Simulation summary

Sr2YFe3O8 [P4/mmm] | r2SCAN+U | hole effective mass in the ab plane 0.45 m₀
LiSr2PtN2 [Pmmm] | DFT-r2SCAN | Vzz(Li) -0.72 ×10²¹ V/m² | EFG asymmetry parameter η at the Li site 0.13 | magnitude of the Li quadrupole coupling constant 0.693 MHz | position of the highest-frequency peak in the lithium NQR spectrum 0.348 MHz | Vzz(Sr) 8.67 ×10²¹ V/m² | EFG asymmetry parameter η at the Sr site 0.16
Mg₁₄ZnCoO₁₆ [P4/mmm, #123] | r2SCAN+U | energy above hull (E_hull) 6 meV per atom | crystal density 4.00 g/cm3
La2PtGe2 [C2/m] | DFT-r2SCAN | average volume per atom 24.7 Å3/atom